Calculated properties

Ga2Al2PAs3 (space group Fmm2), substitutional tellurium impurity at the arsenic site (TeAs) (site 1 of 2), 1 in 12 by TM → theoretical widest gap near the Fermi level 1.346 eV, theoretical gap between filled and empty levels 0.000 eV
(0 0 1)-oriented Zr4NbC4 surface (space group I4/m), 7.0 Å film by HSE → work function 3.61 eV
In3Ga3PAs5 (space group Cm), Zn substituting for Ga (site 2 of 3), 1 in 9 by r2SCAN+SOC (remark: doubtful: it includes the strain energy of another functional's geometry) → substitution energy 0.66 eV
CdSn7O8 (space group P4mm), Li substituting for Sn (site 1 of 7), 1 in 14 by r2SCAN+D3(BJ) → substitution energy -1.09 eV
(10-10)-oriented Ba2CuZn surface (space group P6_3/mmc), 11.5 Å film by WC → theoretical band gap 0.00 eV
Si8C7Ge (space group F-43m), neutral carbon vacancy defect (VC) (site 2 of 2), 64-atom cell by GGA-PBEsol → theoretical gap between filled and empty levels 0.000 eV
La2PdSi3 (space group Fmmm), substitutional yttrium impurity at the lanthanum site (YLa) (next to 4 Pd and 8 Si), 1 in 8 by r2SCAN+SOC → density of states within about 0.4 eV of the Fermi level 0.419 states/eV per atom
Hf4S3Se5 (space group P3m1), substitutional phosphorus impurity at the selenium site (PSe) (site 4 of 5), 1 in 20 by M05-2X (remark: doubtful: a missing or small moment may come from starting with too little spin, or none) → theoretical widest gap near the Fermi level 1.349 eV, theoretical gap between filled and empty levels 0.000 eV, net spin moment of the cell 0.000 μB, largest spin moment on one atom 0.000 μB
MgWPd6 (space group P4/mmm), neutral Mg-on-W antisite, 32-atom cell by r2SCAN+D3(BJ) → density of states within about 0.4 eV of the Fermi level 0.535 states/eV per atom
Cd2Al8As7PS2 (space group Pm) by PET-OMAD-S (machine-learned potential) → shear modulus (Hill average) 32.35 GPa, Young's modulus (Hill average) 83.69 GPa, highest zone-centre vibration of the computed cell 448.4 cm⁻¹, energy of mixing from CdAl4P4S and CdAl4As4S in the R3m structure 0.936 meV/atom, Poisson's ratio (Hill average) 0.293, longitudinal speed of sound in a polycrystal 5.364 km/s
(10-10)-oriented In2GaAs2Sb surface (space group P-3m1), 10.2 Å film by r²SCAN → surface energy 0.28 J/m2
K2Te3 (space group Pnma), substitutional sulfur impurity at the tellurium site (STe) (6-fold site), 1 in 24 by DFT-LDA (remark: doubtful: it includes the strain energy of another functional's geometry) → substitution energy -0.02 eV